Simulation summary

According to HSE06, a Sb_Si center in hafnon (hafnium silicate) (remark: this charge state isn't settled) has a minimum Sb–O interatomic distance in charge state +1 of 1.82 Å, a Δr(Sb) from the lattice site, q = +1 of 0.00 Å, a minimum Sb–O interatomic distance in charge state 0 of 1.90 Å, a Δr(Sb) from the lattice site, q = 0 of 0.36 Å, a minimum Sb–O interatomic distance in charge state -1 of 1.97 Å and a Δr(Sb) from the lattice site, q = -1 of 0.53 Å. According to DD-RSH-CAM, a Sb_Al center in YAG (YAG) (16a site, CN = 6 (O), d_avg = 1.92 Å) has a minimum Sb–O interatomic distance in charge state +2 of 1.95 Å, a Δr(Sb) from the lattice site, q = +2 of 0.00 Å, a minimum Sb–O interatomic distance in charge state 0 of 2.21 Å and a Δr(Sb) from the lattice site, q = 0 of 0.00 Å. At the HSE06 level, a Sb_Zr center in Pb2ZrTiO6 (PZT 50/50) [No. 160] (remark: this charge state isn't settled) shows a minimum Sb–O interatomic distance in charge state +1 of 1.95 Å, a Δr(Sb) from the lattice site, q = +1 of 0.17 Å, a minimum Sb–O interatomic distance in charge state -1 of 1.99 Å and a Δr(Sb) from the lattice site, q = -1 of 0.28 Å. According to DD-RSH-CAM, a Sb_Ga center in beta-gallium oxide (4i site, CN = 6 (O), mean d = 2.00 Å) has a minimum Sb–O interatomic distance in charge state +2 of 1.95 Å, a Δr(Sb) from the lattice site, q = +2 of 0.04 Å, a minimum Sb–O interatomic distance in charge state 0 of 2.18 Å and a Δr(Sb) from the lattice site, q = 0 of 0.10 Å. According to HSE06, Sb on Hf's site in HfZrO4 [P-1] (an ordered alloy) has a minimum Sb–O interatomic distance in charge state +1 of 1.95 Å, a Δr(Sb) from the lattice site, q = +1 of 0.18 Å, a minimum Sb–O interatomic distance in charge state -1 of 2.02 Å and a Δr(Sb) from the lattice site, q = -1 of 0.18 Å. According to HSE06, a Sb_Be center in wurtzite beryllium oxide has a minimum Sb–O interatomic distance in charge state -3 of 2.09 Å, a Δr(Sb) from the lattice site, q = -3 of 0.62 Å, a minimum Sb–O interatomic distance in charge state -4 of 2.30 Å, a Δr(Sb) from the lattice site, q = -4 of 0.20 Å, a minimum Sb–Be interatomic distance in charge state -5 of 2.31 Å and a Δr(Sb) from the lattice site, q = -5 of 0.12 Å. According to r2SCAN, a Sb_Zr center in monoclinic zirconia [No. 14] has a minimum Sb–O interatomic distance in charge state +1 of 1.98 Å, a Δr(Sb) from the lattice site, q = +1 of 0.09 Å, a minimum Sb–O interatomic distance in charge state -1 of 2.05 Å and a Δr(Sb) from the lattice site, q = -1 of 0.15 Å.